Calculated properties

According to r2SCAN+D4, a neutral cadmium monovacancy in tetragonal cadmium mercury telluride (Cd2Hg5Te7) (No. 119) (cell size N_atoms = 28) has a largest atomic spin magnetic moment of 0.065 μB.

At the HSE06 hybrid DFT level, tungsten incorporated on the platinum sublattice in rhombohedral platinum cobalt oxide (PtCoO2) (No. 166) (1 of 7 replaced) (remark: doubtful: differences from other cells or methods may come from unequal k-meshes, smearings or other settings) shows a largest atomic spin magnetic moment of 1.200 μB.

According to PBEsol+SOC, orthorhombic BaEuH2Cl2 (No. 74) has a largest atomic spin magnetic moment of 6.615 μB, a magnitude of the largest atomic orbital magnetic moment of 0.090 μB and an alloy formation enthalpy from the P4/nmm parent compounds EuHCl and BaHCl of 26.63 meV atom⁻¹.

At the DFT (PBEsol) level, aluminum incorporated on the lithium sublattice (site 1 of 3) in rhombohedral lithium tantalum oxide (Li7TaO6) (No. 146) (1 of 14 replaced) (remark: doubtful: two programs disagree under PBEsol) shows a largest atomic spin magnetic moment of 1.050 μB.